ZnInAlSe4 [I-4], (102) surface
functional: r2SCAN+rVV10
surface formation energy: 0.7 J/m^2

LiNi4O5 [I4/m], (001) slab
functional: r2SCAN
surface formation energy: 1.1 J/m^2